{"compound": "glassy HfO2-Nb2O5-La2O3-TiO2 (16.9 mol% TiO2, 12 mol% Nb2O5 and 8.4 mol% La2O3, balance HfO2)", "method": "r2SCAN with HSE06's shift", "remark": "a learned potential made the glass", "calculated Tauc gap [eV]": 4.367, "refractive index at 633 nm": 2.156}
{"compound": "glassy Si0.44C0.56 (2.537 g/cc)", "method": "r2SCAN+rVV10", "remark": "a learned potential made the glass; the glass is under strong stress", "harmonic heat capacity (500 K) [J/(g K)]": 1.05, "harmonic heat capacity (600 K) [J/(g K)]": 1.11}
{"compound": "glassy Si0.46N0.26H0.28 (2.117 g/cc)", "method": "r2SCAN with HSE06's shift", "remark": "a learned potential made the glass; this method failed a lab check: refractive index", "refractive index at 633 nm": 2.590}
{"compound": "glassy SnO2-ZnO-GeO2 (25 mol% ZnO and 11 mol% GeO2, balance SnO2)", "method": "r2SCAN+rVV10", "remark": "a learned potential made the glass", "electronic dielectric constant": 4.20, "static dielectric constant": 14.4}
{"compound": "amorphous Fe74B16Mo10", "method": "r²SCAN", "remark": "a learned potential made the glass; this method failed its lab check", "vibrational thermal conductivity at 300 K [W/(m K)]": 0.88}
{"compound": "glassy La2O3-doped SiO2 (10.5 mol% La2O3)", "method": "r²SCAN", "remark": "a learned potential made the glass", "formation energy [eV/atom]": -3.066}
{"compound": "glassy Ge0.1Te0.6Se0.3", "method": "r2SCAN+rVV10", "remark": "a learned potential made the glass; this method failed its lab check; its conductivities tend to be low", "Allen-Feldman thermal conductivity at 300 K [W/(m K)]": 0.131, "thermal diffusivity at 300 K [mm²/s]": 0.113}
{"compound": "glassy In0.92Zn0.08O1.46", "method": "r2SCAN+rVV10", "remark": "a learned potential made the glass", "harmonic heat capacity (100 K) [J/(g K)]": 0.169, "harmonic heat capacity (150 K) [J/(g K)]": 0.243, "harmonic heat capacity (200 K) [J/(g K)]": 0.299, "harmonic heat capacity (250 K) [J/(g K)]": 0.338, "harmonic heat capacity (300 K) [J/(g K)]": 0.366, "harmonic heat capacity (400 K) [J/(g K)]": 0.400}
{"compound": "glassy TiO2-ZrO2 (35 mol% ZrO2, balance TiO2)", "method": "r2SCAN+rVV10", "remark": "a learned potential made the glass", "density [g/cm³]": 4.525, "Young's modulus [GPa]": 129.151, "mean coordination of the cations": 6.012, "mean bond length [Å]": 2.023, "formation energy [eV/atom]": -3.421}
{"compound": "glassy HfO2-La2O3-TiO2 (16.1 mol% TiO2 and 14.9 mol% La2O3, balance HfO2)", "method": "r2SCAN+rVV10", "remark": "a learned potential made the glass", "density [g/cm³]": 7.857, "Young's modulus [GPa]": 123.584, "mean coordination of the cations": 6.471, "mean bond length [Å]": 2.204, "formation energy [eV/atom]": -3.704}
{"compound": "amorphous Si66La34 oxide", "method": "r2SCAN+rVV10", "remark": "a learned potential made the glass", "density [g/cm³]": 3.899, "Young's modulus [GPa]": 75.843, "mean coordination of the cations": 5.028, "mean bond length [Å]": 2.046, "formation energy [eV/atom]": -3.279}
{"compound": "glassy In0.46Zn0.35Sn0.19O1.42", "method": "r2SCAN+rVV10", "remark": "a learned potential made the glass", "harmonic heat capacity (500 K) [J/(g K)]": 0.455, "harmonic heat capacity (600 K) [J/(g K)]": 0.467}
{"compound": "glassy Al0.5N0.5", "system": "Mg_Al defect, mean over sites", "method": "HSE06", "remark": "this method failed its lab check in oxides; a learned potential made the glass; the carrier often lies away from the defect", "transition level above valence band (0/-1) [eV]": 0.88, "transition level below conduction band (0/-1) [eV]": 2.64}
{"compound": "amorphous Zr54Y46 oxynitride with 5% N", "method": "r2SCAN+rVV10", "remark": "a learned potential made the glass; this method failed its lab check; its conductivities tend to be low", "Allen-Feldman thermal conductivity (100 K) [W/(m K)]": 0.489, "Allen-Feldman thermal conductivity (150 K) [W/(m K)]": 0.679, "Allen-Feldman thermal conductivity (200 K) [W/(m K)]": 0.807, "Allen-Feldman thermal conductivity (250 K) [W/(m K)]": 0.894, "Allen-Feldman thermal conductivity (400 K) [W/(m K)]": 1.02, "Allen-Feldman thermal conductivity (500 K) [W/(m K)]": 1.06}
{"compound": "amorphous Al2SiO5", "system": "interstitial N, mean over sites, Fermi level at the valence band's top, against N2 molecules", "method": "HSE06", "remark": "this method failed its lab check; a learned potential made the glass; HSE06 spreads holes too much in silica", "formation energy (charge +1) [eV]": 1.94, "formation energy (charge 0) [eV]": 3.77, "formation energy (charge -1) [eV]": 6.75, "formation energy (charge -2) [eV]": 10.12}
{"compound": "glassy Se54Sb23Si15S8", "method": "r2SCAN with HSE06's shift", "remark": "a learned potential made the glass", "refractive index at 1550 nm": 2.594}